First-principles data

Formula  Space group  Functional  Mixing enthalpy with respect to C2/m IrI<sub>3</sub> and C2/m IrBr<sub>3</sub> [meV atom⁻¹]
ordered IrI2.5Br0.5  Cm  r2SCAN+rVV10  5.250